DFT results

## SiC₂N₄(100) contacted by Au(100)
r²SCAN+rVV10 with HSE06 band edges results
remark: this method failed a lab check: a barrier's change between two metals on one substrate
n-type barrier height: 3.74 eV
p-type barrier height: 1.83 eV

## SnO₂(100) covered by RuGe(100)
r²SCAN+rVV10 with HSE06 band edges results
valence band offset (RuGe relative to SnO₂): 2.97 eV
conduction band offset (RuGe relative to SnO₂): 0.664 eV